tetragonal WGe2(001) surface (space group I4/mmm); r²SCAN+rVV10; surface energy: 1.98 J/m2
HO–Si–NH–Si–CN surface dimer under −1% strain; DFT (PBE); strain and crowding energy: 0.15 eV per dimer; ionisation energy: 5.96 eV